Calculated properties

According to r2SCAN+rVV10, 4H-SiC(11-20) with 14.9 S per nm² adsorbed onto the initially bare surface (cell area 1.07 nm²) (remark: a rebuilt layer, which a real surface needn't reach) has a mean Bader charge before the modification (surface Si bonded to 1 S of the added atoms) of 2.86 e, a mean Bader charge after the modification (surface Si bonded to 1 S of the added atoms) of 2.83 e, a mean length of the intact back bonds to C before the modification (surface Si bonded to 1 S of the added atoms) of 1.863 Å and a mean length of the intact back bonds to C after the modification (surface Si bonded to 1 S of the added atoms) of 1.876 Å.

According to r2SCAN+rVV10, the reconstructed C54 TiSi<sub>2</sub>(001) slab with 15.3 F per nm² adsorbed (cell area 1.57 nm²) (remark: a rebuilt layer, which a real surface needn't reach) has a mean Bader charge before the modification (lifted surface Si bonded to 5 F of the added atoms) of -0.66 e and a mean Bader charge after the modification (lifted surface Si bonded to 5 F of the added atoms) of 3.40 e.

At the r2SCAN+rVV10 level, initially bare amorphous InGaZnO4, after replacing 7.7 O per nm² by S (1.16 nm² cell) (remark: a rebuilt layer, which a real surface needn't reach; one patch of a glass that a learned potential made; the slab may be too thin) shows a mean Bader charge before the modification (lifted surface Ga bonded to 2 S of the added atoms) of 1.89 e, a mean Bader charge after the modification (lifted surface Ga bonded to 2 S of the added atoms) of 1.44 e, a mean length of the intact back bonds to O before the modification (lifted surface Ga bonded to 2 S of the added atoms) of 1.923 Å and a mean length of the intact back bonds to O after the modification (lifted surface Ga bonded to 2 S of the added atoms) of 1.789 Å.

At the r2SCAN+rVV10 level, monolayer H-terminated Si(111) (one H per top Si atom) after uptake of a further 3.5 H atoms per nm² (cell area 1.15 nm²) (remark: a rebuilt layer, which a real surface needn't reach) shows a mean Bader charge before the modification (surface Si bonded to 1 H of the added atoms) of -0.01 e and a mean Bader charge after the modification (surface Si bonded to 1 H of the added atoms) of 0.69 e.

At the r2SCAN+rVV10 level, a rearranged fluorinated (-111)-oriented monoclinic HfO<sub>2</sub> surface with F, after adsorption of 3.1 × 10¹⁴ HF molecules/cm² (cell area 1.31 nm²) (remark: a rebuilt layer, which a real surface needn't reach) shows a mean Bader charge before the modification (lifted surface Hf bonded to 1 F of the added atoms) of 2.77 e, a mean Bader charge after the modification (lifted surface Hf bonded to 1 F of the added atoms) of 2.83 e, a mean length of the intact back bonds to O before the modification (lifted surface Hf bonded to 1 F of the added atoms) of 2.038 Å and a mean length of the intact back bonds to O after the modification (lifted surface Hf bonded to 1 F of the added atoms) of 2.129 Å.

According to r2SCAN+rVV10, GaN(10-10), with one NH2 on each top Ga and one H on each top N, after adsorbing 2.0 HF per nm² (0.99 nm² cell) has a mean Bader charge before the modification (surface N bonded to 1 H of the added atoms) of -1.31 e and a mean Bader charge after the modification (surface N bonded to 1 H of the added atoms) of -1.12 e.

According to r2SCAN+rVV10, α-cristobalite SiO<sub>2</sub>(101) in reconstructed form, with surface NH<sub>2</sub>, after adsorption of 4.9 HF per nm² (cell area 1.63 nm²) (remark: the surface is metastable, as it has a lower form) has a mean Bader charge before the modification (surface N bonded to 2 H of the added atoms) of -1.61 e and a mean Bader charge after the modification (surface N bonded to 2 H of the added atoms) of -1.19 e.

According to r2SCAN+rVV10, HCl-covered tetragonal SrTiO<sub>3</sub>(001), SrO-terminated, at 2.5 HCl per nm², starting from the bare surface (cell area 1.21 nm²) has a mean Bader charge before the modification (surface Sr bonded to 1 Cl of the added atoms) of 1.61 e, a mean Bader charge after the modification (surface Sr bonded to 1 Cl of the added atoms) of 1.63 e, a mean length of the intact back bonds to O before the modification (surface Sr bonded to 1 Cl of the added atoms) of 2.676 Å and a mean length of the intact back bonds to O after the modification (surface Sr bonded to 1 Cl of the added atoms) of 2.747 Å.

According to r2SCAN+rVV10, SnO<sub>2</sub>(110) (rutile, initially clean) + 1.6 HF(ads) per nm² (cell area 1.29 nm²) (remark: sensitive to the slab's thickness) has a mean Bader charge before the modification (surface O bonded to 1 H of the added atoms) of -1.22 e, a mean Bader charge after the modification (surface O bonded to 1 H of the added atoms) of -1.26 e, a mean length of the intact back bonds to Sn before the modification (surface O bonded to 1 H of the added atoms) of 1.978 Å and a mean length of the intact back bonds to Sn after the modification (surface O bonded to 1 H of the added atoms) of 2.110 Å.

According to r2SCAN+rVV10, the (010) surface of NiSi (indexed in Pnma with b as the shortest axis), initially clean, following adsorption of 0.9 nitrogen atoms per nm² (cell area 1.13 nm²) (remark: a rebuilt layer, which a real surface needn't reach; the starting surface has a lower form) has a mean Bader charge before the modification (surface Ni bonded to 1 N of the added atoms) of -0.48 e, a mean Bader charge after the modification (surface Ni bonded to 1 N of the added atoms) of -0.33 e, a mean length of the intact back bonds to Si before the modification (surface Ni bonded to 1 N of the added atoms) of 2.320 Å and a mean length of the intact back bonds to Si after the modification (surface Ni bonded to 1 N of the added atoms) of 2.333 Å.